heavily doped β-Ga2O3 (C2/m) in which Cl occupies 1.67% of the O positions (N_Cl = 9.5×10²⁰ cm⁻³), periodic array of neutral dopants, site beside 3 Ga (1 of them tetrahedral), at the undoped r2SCAN lattice, no spin-orbit coupling by HSE06 on r2SCAN geometries (remark: not checked against measurements) -> root-mean-square matrix element for electron scattering by dopants, multiplied by the cell volume, at wavevector transfer 0.67 Å⁻¹ and 1.19 eV from the band edge 36 eV Å³
amorphous In-Zn oxide (In:Zn = 1:2), O atom (bonded to 1 In and 3 Zn; 2.60 Å from the defect) at interstitial H (charge -1; as H on metal; nearest metals Zn at 1.7 Å, Zn at 1.8 Å, In at 2.1 Å, Zn at 3.1 Å and Zn at 3.7 Å) by LAK on r2SCAN geometries (remark: such values missed their lab check; a learned potential made the glass; usually not the lowest form at this charge) -> nuclear quadrupole coupling constant C_Q of ¹⁷O -2.72 MHz
the gas-phase reaction SnH3(NHMe) → SnH3 + NHMe by PBE0-D3(BJ) (remark: not checked against measurements) -> bond dissociation enthalpy at 298 K 262.9 kJ/mol, entropy of reaction, ΔS_rxn (T = 298 K, P = 1 bar) 156 J/(mol K)
3R-molybdenum(IV) sulfide [R3m], indium-for-molybdenum substitution (In_Mo), using elemental reference phases for the atomic chemical potentials by rev-vdW-DF2 with HSE06 band edges (remark: not checked against measurements) -> defect formation energy E^f for a mid-gap Fermi level 5.09 eV, equilibrium charge state for a mid-gap Fermi level -1 e
clean GaN(0001)-2×2 with Ga adatoms, reaction InCH3(g) → InCH3* (adsorption of a growth species), 1.05 nm² cell by HSE06-D3(BJ)//r2SCAN+rVV10 (remark: not checked against measurements) -> E_ads (negative for exothermic adsorption) -2.68 eV
amorphous InGaZnO4 of low density (5.24 g/cm³), Ga atom (bonded to 5 O at 1.83 to 2.04 Å), defect-free, quenched sample 3 by r2SCAN (remark: such values missed their lab check; a learned potential made the glass) -> ⁷¹Ga NMR quadrupolar coupling parameter C_Q -25.2 MHz, asymmetry parameter η of the electric field gradient tensor 0.45
amorphous In-Ga-Zn oxide (In:Ga:Zn = 2:2:1), Ga atom (bonded to 4 O; 3.33 Å from the defect) at interstitial H (charge -1; as H on metal; nearest metals In at 1.8 Å, Ga at 2.7 Å, In at 2.9 Å, Ga at 3.3 Å and Ga at 3.7 Å) by r2SCAN (remark: such values missed their lab check; a learned potential made the glass; usually not the lowest form at this charge; includes a lasting rearrangement of the glass) -> ⁷¹Ga NMR quadrupolar coupling parameter C_Q 13.4 MHz, asymmetry parameter η of the electric field gradient tensor 0.41
amorphous HfO2 with 6.7 OH per 100 Å² of surface, reaction Hf(NEtMe)4 → HfC12H32N4(H)* (in which the surface's O-H bond parts, with what it took from the surface in brackets; Hf(NEtMe)4 = tetrakis(ethylmethylamido)hafnium) at a full inhibitor layer of aniline (bound by aniline + OH* → C6H6N* + H2O; 4.2 per nm²), less one molecule per cell,, A = 1.19 nm², P = 10 Pa by transition-state theory on rev-vdW-DF2//r2SCAN+rVV10 (remark: not checked against measurements; crowded by its periodic images; one patch of a glass that a learned potential made; with estimated vibrations) -> activation energy of the reaction from the adsorbed state, from the local Arrhenius slope at 250 °C 0.22 eV, log10 of the rate constant from the adsorbed state in s⁻¹ at 250 °C 8.9, log10(r_fwd / s⁻¹) per site at 250 °C, reverse reaction neglected -0.9
extra S atom at an interstitial site inside free-standing monolayer TiS3 by HSE06 (remark: the same atoms are lower as another defect; a charge is only barely stable; such values missed their lab check) -> E(+2/+1) - E_VBM -0.31 eV, E_CBM - E(+2/+1) 1.40 eV, ε(+2/+1) − E_vac -6.08 eV, E(+1/0) - E_VBM 0.09 eV, E_CBM - E(+1/0) 1.00 eV, ε(+1/0) − E_vac -5.67 eV
t-phase ZrO2 (space group P42/nmc) with 6.25 cation% Ce, epitaxially strained to the (111) plane of the polar phase at +3% biaxial strain, in its own lowest-energy orientation, single Zr30Ce2O64 SQS by PBEsol (remark: the same calculation in r2SCAN+rVV10 missed its lab check; the tetragonal cell is distorted, and is tetragonal only on average) -> energy relative to the polar orthorhombic Pca2_1 film -5.5 meV per formula unit
elementary step MoOCl2* + * → MoCl2* + O* on Mo(110) by rev-vdW-DF2 (remark: this method missed its lab check; the saddle has no imaginary mode on a rigid slab) -> barrier height from the adsorbed reactant to the transition state 0.19 eV
AuTl2 [I4/mcm], cell and coordinates from the r²SCAN meta-GGA by r2SCAN+SOC -> (ρ₀λ)_a, constant mean free path 15.9 ×10⁻¹⁶ Ω m², ρλ along the c axis at constant λ 22.2 ×10⁻¹⁶ Ω m², resistivity-mean free path product ρλ in the constant-λ approximation (from the orientationally averaged conductivity) 17.6 ×10⁻¹⁶ Ω m²